{"compound": "Sr5Al5Ge", "space_group": "P-6m2", "method": "r2SCAN", "G [GPa]": 23.2, "Young modulus [GPa]": 58.1, "Poisson coefficient": 0.25, "D_calc [g/cm³]": 3.48, "bulk modulus −V(∂P/∂V) [GPa]": 39.0, "A^U": 0.03}
{"compound": "tetragonal Ta₂Mo", "space_group": "I4/mmm", "method": "r2SCAN", "G [GPa]": 57.7, "Young modulus [GPa]": 159, "Poisson coefficient": 0.38, "D_calc [g/cm³]": 14.8, "bulk modulus −V(∂P/∂V) [GPa]": 223, "A^U": 0.97}
{"compound": "tetragonal Hf₂TaGa₂", "space_group": "P4/mbm", "method": "r2SCAN", "G [GPa]": 97.1, "Young modulus [GPa]": 239, "Poisson coefficient": 0.23, "D_calc [g/cm³]": 12.4, "bulk modulus −V(∂P/∂V) [GPa]": 147, "A^U": 0.38}
{"compound": "layered LiRhO₂", "method": "r2SCAN", "G [GPa]": 57.3, "Young modulus [GPa]": 151, "Poisson coefficient": 0.31, "D_calc [g/cm³]": 6.27, "bulk modulus −V(∂P/∂V) [GPa]": 129, "A^U": 0.84}